| crystal | system | theory | remark | result |
|---|---|---|---|---|
| gas-phase reaction Hf(OMe)3(OiPr) → Hf(OMe)2(OiPr) + OMe | - | a collision-limit estimate on ωB97M(2)//PBE0-D3(BJ) | not checked against measurements | log10(k∞,max/s⁻¹) at 200 °C -33.6; log10(k∞,max/s⁻¹) at 300 °C -24.2; log10(k∞,max/s⁻¹) at 400 °C -17.5 |
| AlN(10-10), with one NH2 on each top Al and one H on each top N | reaction N-AlMe(OiPr)* + N → N-AlMe(OCMe2)* + NH (hydrogen abstraction by a radical; following N-H* + AlMe2(OiPr) → N-AlMe(OiPr)* + CH4; the grafted Al is bonded to one N and one NH2 of the surface), 0.93 nm² cell | HSE06-D3(BJ)//r2SCAN+rVV10 | not checked against measurements | energy of reaction ΔEr (reactants and products both separated) 0.36 eV; ΔE (separated reactants → adsorbed products, before desorption) 0.11 eV; desorption energy E_des of the gaseous product 0.25 eV |
| wz-Al0.75Sc0.25N:Mg,Si with 4.17% Mg and 4.17% Si as percentages of all cation sites | fully relaxed, single Al32Sc12Si2Mg2N48 SQS | DFT (PBEsol) | the same calculation in r2SCAN+rVV10 missed its lab check | piezoelectric coupling coefficient kt^2 18.2 % |
| reaction BC* → B* + C* on Si-terminated tetragonal MoSi2(112) | - | harmonic transition-state theory on rev-vdW-DF2 | this method missed its lab check on barriers; the saddle has no imaginary mode on a rigid slab; the surface itself rearranges | log10 kf(200 °C) in s⁻¹ -6.1; log10 kf(300 °C) in s⁻¹ -2.8; log10 kf(400 °C) in s⁻¹ -0.4 |